Calculated properties

Formula & Space group & Functional & Result \\
\hline
C2H13NO12Se2U & P-1 & r2SCAN+SOC & r2SCAN-calculated gap including spin-orbit effects 2.56 eV \\
La5Zn & C2/m & r2SCAN meta-GGA & total magnetic moment per atom 0.00 μ_B/atom \\
Mg(OH)F & P2₁2₁2₁ & r2SCAN meta-GGA & energy offset between the first and second valence bands 0.00 eV \\
Y₂PdPtSb₂ & Pm & r2SCAN meta-GGA & Sb 5s PDOS per atom integrated over occupied states 1.5; occupied Sb 5s band center relative to the valence band maximum -10.14 eV; Sb 5p PDOS per atom integrated over occupied states 3.7; occupied Sb 5p band center relative to the valence band maximum -3.33 eV \\
CaLa₂Mg₆ & P6/mmm & r2SCAN meta-GGA & E_f -0.09 eV/atom \\
Ni₂O(SO₄) & C2/m & HSE06 hybrid DFT & maximum absolute local magnetic moment on Ni (atomic-sphere integration) 1.70 μB; maximum absolute local magnetic moment on O (atomic-sphere integration) 0.20 μB \\
TlAg2RuCl8 & P2/m & r2SCAN+rVV10 & absolute value of eQV_zz/h at the ruthenium nucleus 170 MHz; highest nuclear quadrupole resonance frequency of ruthenium 47.2 MHz \\
Nb₃Se₄ & C2/m & r2SCAN meta-GGA & average partial charge on niobium by Bader partitioning 1.30 e; average partial charge on selenium by Bader partitioning -0.97 e \\
Pa(SO4)2F & P-3m1 & r2SCAN meta-GGA & energy offset between the first and second valence bands 0.01 eV \\
Ca₂LaRu & Pnma & r2SCAN meta-GGA & ρλ product along the least favorable axis 51.4 ×10⁻¹⁶ Ω m²; current spin polarization 4 % \\
Hf2Ti3In2 & C2/m & r2SCAN meta-GGA & calculated E_g (with SOC) 0.00 eV \\
TaCrRh₆ & P4/mmm & r2SCAN meta-GGA & Ta 5d PDOS per atom integrated over occupied states 3.7; barycentre of the filled part of the Ta 5d band referenced to the Fermi energy -3.33 eV; Cr 3d PDOS per atom integrated over occupied states 4.9; barycentre of the filled part of the Cr 3d band referenced to the Fermi energy -2.15 eV; Rh 4d PDOS per atom integrated over occupied states 8.2; barycentre of the filled part of the Rh 4d band referenced to the Fermi energy -3.00 eV \\
PbCd₂Br₆ & C2/m & r2SCAN shifted to the HSE06 gap+SOC & refractive index n (λ → ∞) 2.09; optical permittivity ε_opt 4.37; n(589 nm) 2.18; long-wavelength birefringence 0.083; 589 nm birefringence 0.097; Abbe number 16 \\
Sc₅IrPt₂In₂ & P4/mbm & r2SCAN meta-GGA & imaginary part of the dielectric constant due to interband transitions at 3 eV 13; imaginary part of the dielectric constant due to interband transitions at 5 eV 9.6 \\
Na2SiSe4 & C2/m & r2SCAN+rVV10 & m*_h,b 0.54 m₀; m* of holes at 18° from the c-axis 1.1 m₀; hole mass 18° off the bc-plane normal 3.0 m₀ \\
Tl₃BO₃ & P6₃/m & r2SCAN+SOC & valence-band spin splitting 0.00 meV; α (VB spin splitting) 0.00 eV Å; magnitude of the conduction-band spin splitting 0.00 meV; coefficient α of the linear-in-k spin splitting in the conduction band 0.00 eV Å \\